DFT results

At the r2SCAN+rVV10 level, TlAgPuCl$_{5}$ (space group C2/c) shows a distance between the nearest silver and chlorine atoms of 2.56 Å, a distance between the nearest plutonium and chlorine atoms of 2.69 Å and a distance between the nearest thallium and chlorine atoms of 3.10 Å.

At the r2SCAN level, CaNi6Al12 (space group R-3m) shows a hyperbolic spectral bandwidth Δ(ħω) of 0.00 eV and an average interband dielectric loss factor ε″ over the 800–2500 nm band of 45.